Calculated properties

[DFT-r2SCAN] Au substituting for Si at the Σ13 (510)[001] symmetric tilt grain boundary in diamond-cubic Si, substituting for Si 0.2 Å from the boundary plane, charge 0, one solute atom per 1.51 nm² (remark: not checked against measurements): energy change on moving the solute from a substitutional site in bulk Si to the segregation site = -0.57 eV